Calculated properties

| Formula | Case | Method | Minimum C bond length at the lowest-energy domain-wall site [angstrom] | Bader charge of C at its most stable site at the domain wall [e] | Shortest carbon bond in the energetically preferred domain [angstrom] | Bader charge on C in the energetically favored domain [e] |
|---|---|---|---|---|---|---|
| C(Hf) substitutional point defect at the 180° domain wall with (010) wall plane in FE orthorhombic Pca2_1 Hf$_{0.5}$Zr$_{0.5}$O$_{2}$ | with the tetragonal pattern reversed and the polar layers in register, which is locally Pbca, cations ordered in planes that alternate along c, charge 0, defect at (0, 0, 0) of the non-polar parent's cell, one defect per 53 Å² of wall | r²SCAN+rVV10 | 1.28 | 2.37 | 1.28 | 2.37 |